diamond cubic Si in Fd-3m, No. 227, Fe interstitial adjacent to substitutional Al, charge +1, spin 2, about Cs symmetry, nucleus: Si with 3 Si at 2.35 to 2.40 Å, 1 Al at 2.51 Å and 1 Fe at 2.61 Å, 2.61 Å from the atom with the most spin, mean of 2 alike / HSE06 (remark: the isotropic part lacks core polarization) / A_iso(²⁹Si): -10.5 MHz / ²⁹Si dipolar hyperfine coupling T (A∥ = a_iso + 2T): -3.31 MHz